First-principles data

Within DFT (LDA), CaSe₃Sr₂ (space group P3̄m1) is found to have a bulk modulus of 52 GPa.

Within HSE06+D3(BJ), InSbSc₂Te₆ (space group Cm) is found to have a computed band gap of 0.38 eV.

Within DFT (LDA), Cu₄S₄Zr (space group I4̄2m) (+1.6% (110) biaxial strain) is found to have a volume of 17.6 Å³/atom.

Within DFT-PBEsol, 27R-SiC (space group R3m) (-2% uniaxial strain along [0001]) is found to have a lowest optical phonon at the zone centre (negative if imaginary) of 99.31 cm⁻¹, a mean electronic relative permittivity of 7.153, a long-wavelength refractive index (mean over directions) of 2.675 and a birefringence (extraordinary less ordinary index) of 0.029. Measurements on unstrained SiC (phase not stated) find an electronic permittivity of 6.7 (table mostly at 300 K), a refractive index of 2.65 (powder) and a size of the birefringence of 0.043 (visible).

CoGe₂Ir (space group Pmn2₁) was studied in MS-PBEl, where its density of states within about 0.2 eV of the Fermi level equals 0.686 states/eV per atom.

GaY₃ (space group P4/mmm) was studied in DFT-HSE06 (remark: doubtful: it includes the strain energy of another functional's geometry), where its formation energy equals -0.33 eV/atom.

BiKO₆Y₂ (space group R3) (8 GPa) was studied in r2SCAN+D3(BJ), where its static dielectric constant equals 10.4.

Within DFT-HSE06, Cu₂MgSSe₃Sn (space group Cm) (keeping the Cu₂CdSnSSe₃ lattice) is found to have a computed band gap of 1.09 eV.

Within DFT-HSE06, PbSbSc₂ (space group R3̄m) is found to have a density of states within about 0.2 eV of the Fermi level of 0.357 states/eV per atom, a mean Fermi velocity of 6.334 10⁵ m/s, a shear modulus (Hill average) of 24.76 GPa, a Young's modulus (Hill average) of 65.89 GPa, an elastic constant C11 of 91.00 GPa and an elastic constant C12 of 43.91 GPa.

ScZr4NbSi4 (space group P4/m) was studied in PET-OMat-S (machine-learned potential) (remark: without LO-TO splitting), where its highest zone-center phonon equals 410 cm-1.

Ca2AgCuS4 (space group C2/m) was studied in DFT-HSE06, where its elastic Debye temperature equals 315.7 K.

AgBr₆GeTl (space group P312) was studied in SevenNet-l3i5 (machine-learned potential), where its volume equals 34.4 Å³/atom.

AgAuLa₄Mg₆ (space group Fmm2) was studied in DFT-r2SCAN, where its lowest optical phonon at the zone centre (negative if imaginary) equals 26.95 cm⁻¹.

Within DFT-PBEsol, Cu3AsSe4 (space group P-43m) (at 1 GPa) is found to have a lowest optical phonon at the zone centre (negative if imaginary) of 57.48 cm⁻¹.

PbMg2ZnSe4 (space group Pm) was studied in PET-MAD-S 1.6 (machine-learned potential), where its lowest optical phonon at the zone centre (negative if imaginary) equals 32.96 cm⁻¹.

CTaTi₃ (space group Pm3̄m) was studied in DFT-r2SCAN, where its computed band gap equals 0.00 eV.